DFT results

| Compound | Case | Theory | Remark | Mean static permittivity (at fixed strain) | Static permittivity normal to the film (at fixed strain) | Mean optical permittivity | Static permittivity along the long axis a (at fixed strain) | Static permittivity along b (at fixed strain) | Static permittivity along the polar axis c (at fixed strain) |
|---|---|---|---|---|---|---|---|---|---|
| polar orthorhombic (Pca21) HfO2 with Ti on 12.5% of the cation sites | (001) film at -2% biaxial strain, one quasi-random Hf28Ti4O64 cell | r²SCAN | not checked against measurements | 23.6 | 24.8 | 5.01 | 21.1 | 24.8 | 24.8 |